First-principles data

Calculations on In2Ni6C [Fm-3m, No. 225] with HSE06 yield a calculated band gap of 0.00 eV.